Simulation summary

otherwise hydrogen-terminated Ge(110) surface, reaction InCl3(g) → InCl2* + Cl* (dissociative adsorption) at two bonded surface atoms (bare Ge and bare Ge), cell cross-section 1.36 nm² parallel to the surface | HSE06-D3(BJ)//r2SCAN+rVV10 (remark: not checked against measurements) | adsorption energy before reaction (negative if bound): -1.37 eV | overall reaction energy, from the separated reactants to the product: -2.57 eV
otherwise clean GaAs(111)A (2×2), reaction PH3(g) + Cl* → PH2* + HCl(g) (exchange with a surface group; the molecule's H atom bonds to the surface group's Cl atom, and the rest of the molecule stays on the surface) at a surface Ga atom, adjacent As-H group, surface supercell of 1.66 nm² | HSE06-D3(BJ)//r2SCAN+rVV10 (remark: not checked against measurements) | adsorption energy before reaction (negative if bound): -0.82 eV | reaction energy from separated reactants to separated products: 1.13 eV | E_rxn with the gaseous product still adsorbed, relative to the separated reactants: 0.68 eV | desorption energy of the volatile product: 0.46 eV
α-cristobalite SiO2(101) with 4.9 single silanols per nm², reaction La-O-H* + LaCp3 → La-O-La(C5H5)2* + CpH (next cycle's ligand exchange; following O-H* + LaCp3 → O-La(C5H5)2* + CpH and then O-La(C5H5)2* + H2O → O-La(C5H5)(OH)* + CpH and then O-La(C5H5)(OH)* + H2O → O-La(OH)2* + CpH; the grafted La is bonded to two O and two OH of the surface), 1.63 nm² cell | rev-vdW-DF2//r2SCAN+rVV10 (remark: not checked against measurements; the reference surface relaxed to a lower form; the starting fragment isn't quite the equation's) | reactant adsorption energy (negative if bound): -1.49 eV | reaction energy from separated reactants to separated products: -0.76 eV | net energy change for adsorption plus surface reaction, starting from separated reactants and excluding product desorption: -1.18 eV | energy of desorption of the volatile reaction product: 0.42 eV
β-Si3N4(0001) with 6.0 NH2 and 6.0 NH per nm², reaction N-H* + Si(OMe)4 → N-Si(OMe)3* + MeOH (first ligand exchange), 1.50 nm² cell | HSE06-D3(BJ)//r2SCAN+rVV10 with a ωB97M-V cluster correction (remark: not checked against measurements) | reactant adsorption energy (negative if bound): -0.71 eV | reaction energy from separated reactants to separated products: -0.16 eV | net energy change for adsorption plus surface reaction, starting from separated reactants and excluding product desorption: -0.34 eV | energy of desorption of the volatile reaction product: 0.18 eV
F-terminated α-Al₂O₃(0001) (15.3 F/nm²), ligand transfer F* + B(CH3)3 → CH3* + BF(CH3)2, which hands CH3 to a top Al atom (originally bonded to 3 O and 3 F), simulation cell with a 1.37 nm² cross-section parallel to the surface | ωB97M-V//r2SCAN+rVV10 (remark: not checked against measurements) | adsorption energy before reaction (negative if bound): -0.33 eV | overall reaction energy for the lowest-energy surface structure found, separated reactants to separated products: 1.30 eV
(2×1)-reconstructed Si(100) carrying one Cl on every dimer atom, etch step Cl(g) → Cl (on its neighbour Si), with none of the surface's bonds parted (the first reaction of Cl• near the C-Si back bond of (*Si)2(*SiCl)CCl; C in place of the reacting Si atom), simulation cell with a 1.18 nm² cross-section parallel to the surface | r2SCAN+rVV10 (remark: not checked against measurements; without the halogen atom's spin-orbit coupling) | adsorption energy before reaction (negative if bound): -0.36 eV